Computed values

Within r2SCAN, Co2GaGe2 (P-3m1) is found to have a DOS near EF (about ±0.2 eV) of 0.326 states/eV per atom.